r2SCAN gives a neutral copper vacancy (site 3 of 3) in orthorhombic AgCu5Sn2 (#25) (32-atom cell) an electronic density of states near the Fermi level (within about 0.4 eV) of 0.271 states/eV per atom.
rSCAN predicts that a (001) film of Ti3GaAl2 (about 14 Å thick ({101} on the underlying tetragonal axes), with Sn for the outermost Al) has a work function φ of 4.4 eV.
PBE+D3 predicts that a sheet of CuTe2Cl (P21/c) (2 layers) has an electron affinity (EA) of 4.3 eV.
MACE-MPA-0 (machine-learned potential) predicts that Ga4Al2P3SbAs2 (Cm) has a formation enthalpy of -0.4 eV per atom.
PBE gives SnGe2SeTe2 (P3m1) a compression modulus of 32 GPa.
PBE+D3(BJ) gives a sheet of TiSn2S6 (C2/m) (2 layers) a mean nearest-neighbor separation of 2.499 Å, a separation of the outermost nuclei along the surface normal of 8.823 Å and an average layer-to-layer distance of 5.752 Å.
PBE predicts that rhombohedral Al2PBi (#160) has an electronic density of states near the Fermi level (within about 0.4 eV) of 0.091 states/eV per atom.
HSE06+D3(BJ) predicts that the (11-20) surface plane of trigonal ordered CdSe0.5Te0.5 (#156) (8.8 Å film) has a calculated lowest direct band-gap energy E_dir of 2.477 eV.